DFT results

Crystal  Symmetry  Case  Method  Remark  Result
Sr₂LaGaS₅  #33  -  r²SCAN  -  formation enthalpy -1.98 eV/atom
ZrMnGe  Pnma  (112) surface  r²SCAN  -  work function 4.13 eV
NaV(SO$_4$)F$_2$  P2$_1$/c, No. 14  -  r2SCAN+U  -  modulus of rigidity (G) 24 GPa; Young's modulus 57 GPa
Ba$_3$Zn$_3$N$_4$  C2, No. 5  -  r²SCAN  -  formation enthalpy -0.45 eV/atom
Cu2OF2  C2/c  -  r2SCAN+U+rVV10  -  mean atomic volume 11.0 Å³ per atom
Si(CN$_2$)$_2$  Pn$\bar{3}$m, No. 224  -  DD-RSH-CAM  -  computed energy gap 7.90 eV
GeSiS$_4$  I$\bar{4}$, No. 82  (110)-oriented surface  r²SCAN  -  E$_{surf}$ 0.54 J m-2
ScRu$_2$Ge$_2$  I4/mmm, No. 139  -  r²SCAN  -  incompressibility 156 GPa
NiCoSeS$_3$  P2$_1$, No. 4  double counting: fixed, bands: r2scan, kelvin: 600  r2SCAN+DMFT at 600 K with a fixed double counting, paramagnetic  -  band gap of the paramagnetic state from DMFT 0.0 eV; largest persistent on-site moment along one axis in the paramagnetic DMFT solution 0.60 μ_B
VN  I4/mmm, No. 139  (310)-oriented surface  r²SCAN  perhaps lowered by a distortion  E$_{surf}$ 1.78 J m-2
MgMnScO$_4$  R3m, No. 160  -  r²SCAN  -  formation enthalpy -2.96 eV/atom
LiBa3RuNb4O15  Pmc21  double counting: following, bands: pbesol, kelvin: 600  PBEsol+DMFT at 600 K, paramagnetic  -  band gap of the paramagnetic state from DMFT 0.0 eV; ratio of the DMFT effective mass to the band mass 1.68; coefficient of the T-linear electronic heat capacity per formula unit in DMFT 10.5 mJ/(mol K²); largest persistent on-site moment along one axis in the paramagnetic DMFT solution 0.45 μ_B; largest DMFT instantaneous on-site magnetic moment (z component) 1.42 μ_B